Simulation summary

Task: estimate the scalar-relativistic r2SCAN result for a two-atom system of uncharged F and Bi in free space (lowest state found, a positive value means Bi is the positive end of the dipole).
Answer: dipole moment (1.2 Å apart) -2.64 D, dipole moment (1.3 Å apart) -1.86 D, dipole moment (1.4 Å apart) -1.13 D, dipole moment (1.5 Å apart) -0.43 D, dipole moment (1.6 Å apart) 0.26 D and dipole moment (1.8 Å apart) 1.59 D

Task: estimate the scalar-relativistic r2SCAN result for a two-atom system of uncharged Sb and Au in free space (lowest state found, a positive value means Au is the positive end of the dipole).
Answer: dipole moment (1.5 Å apart) 0.17 D, dipole moment (1.6 Å apart) 0.48 D, dipole moment (1.8 Å apart) 0.81 D, dipole moment (2 Å apart) 0.88 D, dipole moment (2.2 Å apart) 0.73 D and dipole moment (2.4 Å apart) 0.44 D

Q: What does PBE0-D3(BJ) give for gaseous GeH2(OMe2)?
A: The dipole moment is 3.90 D, the HOMO energy is -5.87 eV, the calculated HOMO-LUMO gap is 5.11 eV, the zero-point energy is 250.5 kJ/mol, the standard entropy at 298 K is 351 J/(mol K) and the harmonic wavenumber of the strongest infrared band is 1878 cm-1.

Task: estimate the PBE0-D3(BJ) result for gaseous W(NtBu)2Br2.
Answer: dipole moment 3.63 D, HOMO energy -7.08 eV, calculated HOMO-LUMO gap 4.99 eV, zero-point energy 670.9 kJ/mol, standard entropy at 298 K 586 J/(mol K) and harmonic wavenumber of the strongest infrared band 1302 cm-1

Task: estimate the PBE0-D3(BJ) result for gaseous [Ti(NH2)4]2.
Answer: dipole moment 1.16 D, HOMO energy -6.44 eV, calculated HOMO-LUMO gap 5.13 eV, zero-point energy 541.8 kJ/mol, standard entropy at 298 K 547 J/(mol K) and harmonic wavenumber of the strongest infrared band 706 cm-1

Q: What does ωB97M-V without VV10//ωB97X-D3(BJ) give for gaseous GaMe(NCO) (name: (isocyanato)(methyl)gallium)?
A: The dipole moment is 3.60 D.

Q: What does ωB97X-D3(BJ) give for gaseous W(C2H5)I(CO)5?
A: The dipole moment is 2.92 D.

Q: What does ωB97M-V without VV10//ωB97X-D3(BJ) give for gaseous SnH3(NH2) (name: amidotrihydridotin)?
A: The dipole moment is 1.01 D.

Q: What does PBE0-D3(BJ) give for gaseous InH3(PH3)?
A: The dipole moment is 3.69 D, the HOMO energy is -7.59 eV, the calculated HOMO-LUMO gap is 6.80 eV, the zero-point energy is 114.8 kJ/mol, the standard entropy at 298 K is 325 J/(mol K) and the harmonic wavenumber of the strongest infrared band is 598 cm-1.

Task: estimate the ωB97X-D3(BJ) result for gaseous Si(CH3)3(OSiH2OSiH2N(CH3)2).
Answer: dipole moment 1.60 D

Task: estimate the ωB97M-V without VV10//ωB97X-D3(BJ) result for gaseous SbF2 (name: antimony difluoride).
Answer: dipole moment 3.22 D

Task: estimate the ωB97M-V without VV10//ωB97X-D3(BJ) result for gaseous ZrCl2(NH2) (name: amidodichlorozirconium).
Answer: dipole moment 2.71 D